Calculated properties

| Formula | Case | Functional | Remark | Result |
|---|---|---|---|---|
| non-crystalline Al2O3 layer over a non-crystalline InGa3Zn2O8 underlayer | O atom (bonded to 2 Al at 1.80 to 1.88 Å, 1 Ga at 1.86 Å and 1 Zn at 1.99 Å; 4.6 Å from the defect's centre; 0.1 Å into the amorphous Al2O3 from the interface) at an O vacancy (charge +2; 0.2 Å into the amorphous InGa3Zn2O8 from the interface) in a stack | HSE06 ΔSCF | atoms' shifts narrowly missed their lab check; one small model of the interface; includes a wider rearrangement of the stack | O 1s BE shift vs. the same atom without the defect 1.16 eV |
| amorphous In-Ga-Zn oxide (In:Ga:Zn = 5:1:6) | O atom (neighbours Ga at 1.84 Å (which has 4 O), Zn at 2.01 Å (4 O), In at 2.11 Å (5 O); 3.6 Å from the defect) at an O vacancy holding one H (charge -1; as H on metal; the missing O was bonded to 4 Zn; nearest metals Zn at 1.8 Å, Zn at 1.9 Å, Zn at 2.1 Å, Zn at 2.1 Å and Ga at 3.5 Å) | r2SCAN ΔSCF | not checked against measurements; a learned potential made the glass; it may ionize in a larger cell; metals trap two of the electrons, and in HSE06 such forms are almost never as stable as charge +1; without the cell's charged background, about 0.2 eV higher per unit of positive charge | O 1s XPS binding energy shift vs. the mean over O atoms in the defect-free film 0.22 eV |
| bare 4H-SiC(11-20) | O atom (bonded to H and C) of intact adsorbed acetylacetone (enol), adsorption density 0.93 nm⁻² | r2SCAN ΔSCF on r2SCAN+rVV10 geometries | not checked against measurements; at best metastable, as a reacted form is lower | core-level O 1s binding-energy shift relative to O bonded to H and C in gaseous Hacac -1.76 eV; initial-state part of the O 1s shift (relative to O bonded to H and C in gaseous Hacac) 0.14 eV; final-state (screening) part of the O 1s shift (relative to O bonded to H and C in gaseous Hacac) -1.90 eV |
| amorphous Ga-Zn oxide (Ga:Zn = 5:1) | O atom (neighbours Ga at 1.83 Å (which has 4 O), Ga at 1.87 Å (5 O), Ga at 1.93 Å (5 O); 2.48 Å from the defect) at an O vacancy holding two H (charge 0; as two H on metals; the missing O was bonded to 3 Ga; nearest metals Ga at 1.9 Å, Ga at 2.1 Å, Ga at 2.6 Å, Ga at 3.0 Å and Ga at 3.4 Å) | LAK ΔSCF on r2SCAN geometries | not checked against measurements; a learned potential made the glass | O 1s XPS binding energy shift vs. the mean over O atoms in the defect-free film -0.04 eV |
| HfO2/SiO2 gate stack on Si(001) | O atom (bonded to 3 Hf at 2.03 to 2.16 Å; 2.5 Å from the defect's centre; 3.4 Å into the amorphous HfO2 from the SiO2/HfO2 interface nearest the channel's upper face) at an O vacancy (charge 0; 2.7 Å into the amorphous HfO2 from the SiO2/HfO2 interface nearest the channel's upper face) in a stack | r2SCAN ΔSCF on HSE06 geometries | atoms' shifts narrowly missed their lab check; one small model of the interface; includes this model's interface dipole | O 1s core-electron binding energy (CEBE) minus its mean inside the amorphous SiO2 on the channel's top face without the defect -1.65 eV |
| SiO2/Si0.5Ge0.5(001) strained to Si | O atom (bonded to 2 Si at 1.61 to 1.65 Å with an angle of 125°; 2.4 Å from the defect's centre; 3.6 Å into the amorphous SiO2 from the interface) at interstitial H (charge -1; 2.0 Å into the amorphous SiO2 from the interface) in a stack | PBEsol ΔSCF on HSE06 geometries | atoms' shifts narrowly missed their lab check; one small model of the interface; the alloy is an ordered stand-in | O 1s BE shift (reference: mean peak position inside the amorphous SiO2, defect absent) -0.98 eV; O 1s ΔBE (initial-state part, ref. mean BE inside a-SiO2 without the defect) -0.63 eV; final-state relaxation component of the oxygen 1s photoemission shift from the average line inside the amorphous SiO2 before the defect is introduced -0.35 eV |
| non-crystalline Al2O3 layer over a non-crystalline In3GaZn2O8 underlayer | O atom (bonded to 3 Al at 1.77 to 1.94 Å; 2.4 Å from the defect's centre; 4.5 Å into the amorphous Al2O3 from the interface) at an O vacancy (charge +2; 3.3 Å into the amorphous Al2O3 from the interface) in a stack | HSE06 ΔSCF | atoms' shifts narrowly missed their lab check; one small model of the interface; includes a wider rearrangement of the stack | O 1s BE shift (reference: mean peak position inside the amorphous Al2O3, defect absent) 0.98 eV |
| monoclinic-phase (001) HfO2 on top of a-SiO2 | O atom (bonded to 2 Si at 1.61 to 1.67 Å with an angle of 131°; 3.4 Å from the defect's centre; 2.7 Å into the amorphous SiO2 from the interface) at an O vacancy with added 2 F (charge 0; 0.1 Å into the amorphous SiO2 from the interface) in a stack | HSE06 ΔSCF | atoms' shifts narrowly missed their lab check; one small model of the interface; atoms move off their sites; includes this model's interface dipole | O 1s core-level shift relative to the mean binding energy inside the defect-free monoclinic HfO2 2.05 eV |
| fluorinated m-HfO2(001) with 7.6 bridging F/nm² | O atom (bonded to 2 H, and to Hf of the surface; donating an H bond to O) of intact adsorbed H2O, adsorption density 0.95 nm⁻² | PBEsol ΔSCF on r2SCAN+rVV10 geometries | not checked against measurements; one of several forms of this termination; the surface is metastable, as it has a lower form | O 1s BE shift from O with 2 bonded H neighbors in H2O vapor 0.03 eV |
| amorphous In-Ga oxide (In:Ga = 1:1) | O atom (of a hydroxyl; neighbours Ga at 1.99 Å (which has 5 O), In at 2.29 Å (6 O); H at 0.971 Å; 0.97 Å from the defect) at interstitial H (charge -1; as a hydroxyl; nearest metals Ga at 2.4 Å, In at 2.5 Å, In at 2.6 Å, Ga at 3.1 Å and In at 3.2 Å) | HSE06 ΔSCF on r2SCAN geometries | a learned potential made the glass; metals trap two of the electrons, and in HSE06 such forms are almost never as stable as charge +1; includes a lasting rearrangement of the glass; without the cell's charged background, about 0.2 eV higher per unit of positive charge | O 1s XPS binding energy shift vs. the mean over O atoms in the defect-free film 0.61 eV |